[DFT (PBEsol)] TbCo2B2 [I4/mmm] (remark: not the ground state): lattice constant a = 3.503 Å, lattice constant c = 9.193 Å, density = 8.787 g/cm³, mean distance to the nearest neighbour = 2.156 Å, shortest distance between two atoms = 1.990 Å; vs experiment: a = 3.567, c = 9.489 Å (ThCr2Si2 type)
[r²SCAN+D3(BJ)] Ta2WVS8 [#187], P_S (site 4 of 4), 1/24 substitution: lattice constant a = 3.259 Å, lattice constant c = 24.34 Å, mean distance from the doped site to its 3 nearest neighbours = 2.417 Å, change in volume per atom = 0.066 %
[r2SCAN meta-GGA] Ta2CrRu [Fm-3m], Au substituting for Ru, 1 in 8: lattice constant a = 6.256 Å, mean distance from the doped site to its 8 nearest neighbours = 2.757 Å, change in volume per atom = 0.932 %
[r2SCAN meta-GGA] WPd6Ga [#123]: lattice constant a = 3.890 Å, lattice constant c = 7.837 Å, density = 12.49 g/cm³, mean distance to the nearest neighbour = 2.735 Å, mean distance from Ga to its 12 nearest neighbours = 2.778 Å
[HSE06 hybrid DFT] Mg5CrSi6O18 [#44], pair in the close arrangement: lattice constant a = 8.042 Å, lattice constant b = 13.37 Å, lattice constant c = 9.146 Å, shortest distance between the two Cr atoms = 2.707 Å
[r2SCAN meta-GGA] Ti5VC3N3 [#6], Cl_N (next to 5 Ti and 1 V), 1/6 substitution: lattice constant a = 4.333 Å, lattice constant b = 4.320 Å, lattice constant c = 6.840 Å, mean distance from the doped site to its 6 nearest neighbours = 2.387 Å, change in volume per atom = 5.219 %
[r2SCAN meta-GGA] PtNiCu6 [#12]: lattice constant a = 7.980 Å, lattice constant b = 3.649 Å, lattice constant c = 7.314 Å
[r2SCAN meta-GGA] BaGaBi [#156]: lattice constant a = 4.696 Å, lattice constant c = 5.347 Å, density = 6.766 g/cm³, mean distance to the nearest neighbour = 3.052 Å, mean distance from Ga to its 6 nearest neighbours = 3.114 Å
[HSE06 hybrid DFT] LiScSi2O6 [#15], S_O (4-fold site), 1/24 substitution: lattice constant a = 10.03 Å, lattice constant b = 9.039 Å, lattice constant c = 5.391 Å, mean distance from the doped site to its nearest neighbour = 2.064 Å, change in volume per atom = 3.510 %
[DFT (PBEsol)] ilmenite-type cadmium metastannate, Be_Cd, 1/8 substitution: lattice constant a = 5.427 Å, lattice constant c = 15.10 Å, mean distance from the doped site to its 6 nearest neighbours = 2.378 Å, change in volume per atom = -1.018 %
[r2SCAN meta-GGA] LiNbO3-type magnesium titanate, Sb_Ti, 1/8 substitution: lattice constant a = 5.094 Å, lattice constant c = 13.79 Å, mean distance from the doped site to its 3 nearest neighbours = 2.000 Å, change in volume per atom = 1.460 %
[HSE06 hybrid DFT] MgCd2ZnO4 [C2/m]: lattice constant a = 10.62 Å, lattice constant b = 3.152 Å, lattice constant c = 5.457 Å